Formula; Space group; System; Method; Remark; Result
ordered InTe0.75Se0.25; P2/c; -; r²SCAN+rVV10; -; "modulus of elasticity in shear 16 GPa; tensile modulus 44 GPa"
Cu2HgSiSe2S2; C2; temperature: 600, carriers: electrons, doping: 19; r²SCAN; -; "electron mobility μe at 600 K along the second-highest-mobility axis (AMSET) 139 cm2/V·s; Fröhlich scattering fraction for electrons in the impurity-free crystal at 600 K 95 %; 1/τ_POP (electrons, pure crystal, 600 K) 75.3 per ps; electron mobility at n = 10¹⁹ cm⁻³ and 600 K (AMSET) 95 cm2/V·s; electrical conductivity at an electron concentration of 10¹⁹ cm⁻³ and 600 K (AMSET) 153 S/cm; n-type PF_max at 600 K (AMSET, best axis) 4.9 μW/(cm K²)"
V6MnSi; Pm-3; -; r²SCAN; -; "largest local moment 2.24 Bohr magnetons; magnetization 0.01 T; abs((N_↑ − N_↓)/(N_↑ + N_↓)) at EF 3 %; E(lowest non-FM order) − E(FM) 77 meV per magnetic atom"
MgCdSe2; Pna21; -; r²SCAN+rVV10 with the gap of HSE06, with independent particles; -; "film extinction coefficient at 633 nm 0.00; refractive index n of the film at 633 nm 2.37"
TiW8; I4/mmm; (210) surface; r²SCAN; -; γ_surf 3.8 J/m²
Hf2ZrN4; Cmcm; -; r²SCAN+rVV10; -; magnetic moment per atom 0.0 μ_B/atom
ZnBeTe2; P-4m2; -; an optimally tuned hybrid (PBE-based); -; "tuned short-range exact-exchange admixture 34.5 %; quadratic spread of the Wannier function used to tune the functional 3.24 Å²"
Ga27As25N2; P1; -; r²SCAN; without LO-TO splitting; maximum zone-center phonon frequency (no LO-TO splitting) 506 cm-1
Ga2As2Te5; P-3m1; -; r²SCAN+rVV10; -; ΔEf -0.1 eV per atom
BaMg2P2; P-3m1; -; r²SCAN's bands fitted to HSE06's (with spin-orbit coupling); -; band-gap energy of the bands employed, from HSE06 with spin-orbit coupling (SOC) 1.76 eV
Ca5Au2N4; P4/ncc; -; r²SCAN; -; bulk modulus K 72 GPa
CrVO4-type InPO4; Cmcm; -; HSE06; -; ΔEf -2.1 eV per atom
KVO2(TeO4)·H2O; P2_1/c; -; HSE06; -; ΔEf -1.5 eV per atom
ZnAlSbTe; R3m; -; mBJ; -; theoretical offset of the smallest direct gap above Eg from the modified Becke–Johnson (mBJ) potential 0.00 eV
VFe4Co; P4/mmm; (111) facet; r²SCAN; -; work function 4.3 eV
La6ZnSi2; Ama2; -; r²SCAN; -; magnetic moment per atom 0.0 μ_B/atom